First-principles data

| Compound | Symmetry | Case | Method | Result |
|---|---|---|---|---|
| (10-11) Ba$_2$NH surface | R-3m, rhombohedral | terminated by a half layer of H over Ba | r2SCAN | shift of the outer H atoms toward the vacuum, relative to the slab midplane -0.54 Å |
| (001) La$_4$N$_2$Se$_2$S surface | C2/m, monoclinic | terminated by Se over La | r2SCAN | shift of the outer Se atoms toward the vacuum, relative to the slab midplane -0.30 Å |
| (010) Ba$_3$Nb$_{16}$O$_{23}$ surface | Cmmm, orthorhombic | terminated by BaO$_5$ over 2 Nb | r2SCAN | shift of the outer O atoms toward the vacuum, relative to the slab midplane -0.01 Å; shift of the outer Ba atoms toward the vacuum, relative to the slab midplane -0.19 Å |
| (110) antifluorite Li$_2$Se surface | Fm-3m, cubic | terminated by Li$_2$Se over Li$_2$Se | r2SCAN | shift of the outer Li atoms toward the vacuum, relative to the slab midplane -0.14 Å; shift of the outer Se atoms toward the vacuum, relative to the slab midplane -0.03 Å |
| KCN | Pmmn | (101) surface, ending in CN over K | r2SCAN | shift of the outer C atoms toward the vacuum, relative to the slab midplane -0.18 Å; shift of the outer N atoms toward the vacuum, relative to the slab midplane -0.17 Å |
| (010) Gd$_3$GaO$_6$ surface | Cmc2$_1$, orthorhombic | terminated by 2 O over O and 3 Gd | r2SCAN | shift of the outer O atoms toward the vacuum, relative to the slab midplane -0.42 Å |
| (10-10) KNaThF$_6$ surface | P-3, trigonal | terminated by a half layer of Na over F | r2SCAN | shift of the outer Na atoms toward the vacuum, relative to the slab midplane -0.19 Å |
| HfNbC2 | R-3m | (10-11) surface, ending in half a plane of Hf over C | r2SCAN | shift of the outer Hf atoms toward the vacuum, relative to the slab midplane -0.12 Å |
| (001) Ca$_4$Ru$_2$O$_9$ surface | P2$_1$/c, monoclinic | terminated by O over O and O | r2SCAN | shift of the outer O atoms toward the vacuum, relative to the slab midplane 0.24 Å |
| (010) MgZrZn$_3$ surface | Cmcm, orthorhombic | terminated by Mg over Zn | r2SCAN | shift of the outer Mg atoms toward the vacuum, relative to the slab midplane -0.06 Å |
| Er2Rh3Si | R-3m | (10-11) surface, ending in half a plane of Rh over Er | r2SCAN | shift of the outer Rh atoms toward the vacuum, relative to the slab midplane -0.16 Å |
| ZrSb | P213 | (110) surface, ending in Sb over ZrSb | r2SCAN | shift of the outer Sb atoms toward the vacuum, relative to the slab midplane 0.01 Å |
| (10-11) Ag$_6$SbF$_{12}$ surface | R-3, rhombohedral | terminated by F over AgF | r2SCAN | shift of the outer F atoms toward the vacuum, relative to the slab midplane -0.14 Å |
| (0001) Mg$_2$B surface | R3m, rhombohedral | terminated by Mg over Mg and 2 B | r2SCAN | shift of the outer Mg atoms toward the vacuum, relative to the slab midplane 0.07 Å |
| (010) Cs$_2$PdBi$_2$ surface | Cmcm, orthorhombic | terminated by Cs over Cs and 2 Bi | r2SCAN+rVV10 | shift of the outer Cs atoms toward the vacuum, relative to the slab midplane 0.05 Å |
| Er-124 (Ba₂Cu₄ErO₈) | - | (110) surface plane, terminated by CuO over O | r2SCAN | shift of the outer Cu atoms toward the vacuum, relative to the slab midplane -0.11 Å; shift of the outer O atoms toward the vacuum, relative to the slab midplane -0.17 Å |